* RbMn2S4 (#10): DFT-r2SCAN density 3.25 g/cm³, energy above competing phases 25 meV/atom, cohesive energy 3.72 eV/atom, states at Fermi level 0.46 per eV per atom
* Rb2OsO2F4 (C2/m): rev-vdW-DF2 density 5.26 g/cm³, energy above competing phases -26 meV/atom
* CuHg2GaS4 (#121): r²SCAN+rVV10 density 6.33 g/cm³, energy above competing phases 37 meV/atom, cohesive energy 3.06 eV/atom
* NaInTe2 (#72), no spin: r²SCAN+rVV10 density 5.27 g/cm³, cohesive energy 2.93 eV/atom
* CaSnF4 (#129): DFT-r2SCAN density 4.36 g/cm³, energy above competing phases 100 meV/atom, cohesive energy 4.71 eV/atom
* Ti6C5 (P-3m1): DFT-PBEsol density 4.87 g/cm³, energy above competing phases 71 meV/atom, states at Fermi level 0.47 per eV per atom
* Ruddlesden–Popper Sr3Ti2O7 (#139): DFT-r2SCAN density 5.05 g/cm³, energy above competing phases -2 meV/atom, cohesive energy 6.28 eV/atom
* Hf3TiO8 (#2): DFT-r2SCAN density 8.84 g/cm³, energy above competing phases 27 meV/atom, cohesive energy 7.53 eV/atom
* Mn2CrO4 (#15): DFT-r2SCAN density 4.95 g/cm³, energy above competing phases 7 meV/atom, cohesive energy 5.24 eV/atom
* La3Bi2Te (Immm): DFT-r2SCAN density 7.39 g/cm³, energy above competing phases -1 meV/atom, cohesive energy 4.62 eV/atom, states at Fermi level 0.37 per eV per atom
* CsNdZnTe3 (#63): DFT-r2SCAN density 5.20 g/cm³, energy above competing phases -9 meV/atom; vs expt.: density = 5.45 g/cm³ (orthorhombic, 153 K, calculated from X-ray cell)
* Hf2NbC3 (#164): DFT-r2SCAN density 11.17 g/cm³, energy above competing phases 0 meV/atom, cohesive energy 7.98 eV/atom, states at Fermi level 0.25 per eV per atom
* Ba3CeSe7 (#44): r²SCAN+rVV10 density 5.39 g/cm³, energy above competing phases -2 meV/atom, cohesive energy 4.58 eV/atom
* Sc5Ge4 (Pnma), no spin: DFT-r2SCAN density 4.80 g/cm³, cohesive energy 4.89 eV/atom, states at Fermi level 0.443 per eV per atom
* Mg2GeO4 (P-3m1): DFT-r2SCAN density 4.00 g/cm³, energy above competing phases 72 meV/atom, cohesive energy 5.16 eV/atom; vs expt.: Mg2GeO4 (olivine, Pnma): density = 4.018 g/cm³ (298 K)
* Tb4Zn3Al (#229): DFT-r2SCAN density 7.77 g/cm³, energy above competing phases 10 meV/atom, states at Fermi level 0.98 per eV per atom